With r2SCAN shifted to the HSE06 gap, we obtain for SrPmAl3O7 in Cmm2 an index of refraction along a at a wavelength of 589 nm of 1.76, a n (E ∥ b, λ = 589 nm) of 1.72 and a refractive index at 589 nm for light polarized along c of 1.73.
With HSE, we obtain for LaAu4In in F-43m a calculated band-gap energy (incl. SOC) of 0.00 eV.
With r2SCAN+U, we obtain for UCs2I5Br in Cm an average electron effective mass of 30.00 m₀.
Calculations on ν-DyBO3 in P-1 with r²SCAN yield a C11 of 280 GPa, a C12 of 97.5 GPa, a C13 of 85.4 GPa, a C22 of 252 GPa, a C23 of 56.9 GPa and a C33 of 275 GPa.
Calculations on Nb3Ru2Au in P4/mmm with r²SCAN yield an atomic volume of 16.5 A^3/atom.
With r²SCAN, we obtain for Hf4PtZn3 in Pmm2 a plasma energy of 3.32 eV, a square root of the mean-square Fermi velocity of 3.42 ×10⁵ m/s, a product of resistivity and mean free path of 16.2 ×10⁻¹⁶ Ω m², a plasma frequency along the direction where it is lowest of 1.86 eV, a plasma frequency along the direction where it is highest of 4.15 eV and a resistivity × MFP along the best axis of 11.3 ×10⁻¹⁶ Ω m².
With r2SCAN+rVV10, we obtain for C10H8Cl2CoN2 in P-1 an average QTAIM atomic volume of N of 12.5 Å³, an average QTAIM atomic volume of H of 6.0 Å³, an average QTAIM atomic volume of Co of 11.1 Å³, an average QTAIM atomic volume of C of 10.2 Å³ and an average QTAIM atomic volume of Cl of 32.0 Å³.
Calculations on Pd14CrSc in P4/mmm with r²SCAN yield a total magnetic moment per atom of 0.00 μB/atom.
With r²SCAN, we obtain for AlAu2Sc in Fm-3m a real part of the dielectric constant at a wavelength of 633 nm of -10 and an imaginary relative permittivity (2nk) at 633 nm of 13.
Calculations on RbCs2Br3 in P-3m1 with r2SCAN+rVV10 yield a VB1–VB2 splitting of 0.00 eV.
Calculations on Y4Te3Se in Cmmm with r2SCAN+rVV10 yield a spectral width of the hyperbolic regime of 0.00 eV and an average interband ε₂ between 800 and 2500 nm of 22.
With r²SCAN, we obtain for SnGaInAu3 in P21/m an average QTAIM atomic volume of Au of 23.0 Å³, an average QTAIM atomic volume of In of 19.1 Å³, an average QTAIM atomic volume of Ga of 14.2 Å³ and an average QTAIM atomic volume of Sn of 20.2 Å³.
Calculations on MgSnC2O6 in R-3 with r²SCAN yield an average QTAIM atomic volume of Mg of 4.7 Å³, an average QTAIM atomic volume of Sn of 19.4 Å³, an average QTAIM atomic volume of C of 3.1 Å³ and an average QTAIM atomic volume of O of 14.0 Å³.
With r²SCAN, we obtain for HgRbF2 in Pm a formation energy from the elements of -2.06 eV per atom.
With r2SCAN+rVV10, we obtain for CaRb2GeI6 in Fm-3m a formation energy from the elements of -1.27 eV per atom.
With r²SCAN, we obtain for Zn3TiHf in Cmcm a formation energy from the elements of -0.23 eV per atom.